Calculated properties

r²SCAN predicts that an O atom (bonded to 1 In, 1 Ga and 1 Zn; 2.62 Å from the defect) at an O vacancy holding one H (charge +1; as H on metal; the missing O was bonded to 1 Ga and 2 Zn; nearest metals Zn at 1.9 Å, Zn at 2.1 Å, Ga at 2.1 Å, Zn at 2.8 Å and In at 3.3 Å) in amorphous InGaZnO₄ (remark: not checked against measurements; a learned potential made the glass; includes a lasting rearrangement of the glass; without the cell's charged background, about 0.2 eV higher per unit of positive charge; with the core hole its sign may differ) has an O 1s binding energy shift in the initial-state approximation, relative to the O mean in the pristine film of 0.06 eV and an O 1s BE shift (initial state only, same atom, defective minus pristine) of 0.30 eV.